Calculated properties

An As–O defect pair (As_Ga–O_As) in gallium monoarsenide (GaAs) (charge +1, atom: As with 3 As at 2.48 Å and 1 O at 3.11 Å, part of the defect) was studied in r²SCAN ΔSCF (remark: such values missed their lab check; one k-point can split like atoms by about 0.3 eV), where its As 3d BE shift vs. pristine crystal equals 1.27 eV, its As 3d BE shift due to initial-state effects, relative to the perfect lattice equals 1.33 eV and its screening contribution to the As 3d binding-energy shift with respect to the pristine crystal equals -0.06 eV.